Calculated properties

Sn₃C₅ [P4̄3m, No. 215] / LAK (remark: doubtful) / density of states within about 0.2 eV of the Fermi level 0.079 states/eV per atom
SiCO₄ [C2, No. 5], at 5 GPa / PBEsol (remark: doubtful) / hole mass (harmonic mean over directions) 6.022 m_e
Ru₃NbO₈ [R3̄, No. 148], -1.2% [11̄00] uniaxial strain / PBE / lattice constant c 8.572 Å / density 7.279 g/cm³ / mean distance to the nearest neighbour 2.009 Å / shortest distance from Nb to its first shell of neighbours 2.023 Å / longest distance from Nb to its first shell of neighbours 2.037 Å / mean transverse strain 0.383 %
InZrBaSi₂ [Cmmm, No. 65] / PET-OMat-S (machine-learned potential) / lowest optical phonon at the zone centre (negative if imaginary) 29.95 cm⁻¹
Au₃Pd₂Ir [C2/m, No. 12] / PBEsol / volume 15.8 Å³/atom
Pt₃PdGe₄ [Pm, No. 6] / PET-OMat-S (machine-learned potential) / shear modulus (Hill average) 45.58 GPa / Young's modulus (Hill average) 123.1 GPa / Poisson's ratio (Hill average) 0.350 / longitudinal speed of sound in a polycrystal 4.039 km/s / transverse speed of sound in a polycrystal 1.938 km/s / elastic Debye temperature 253.3 K
Zn₂CdS₃ [P3m1, No. 156], using the CdZn₂Se₃ cell parameters / HSE06@PBE / theoretical smallest direct gap 2.208 eV
Al₂CoNi [R3m, No. 160] / PBE / volume 13.0 Å³/atom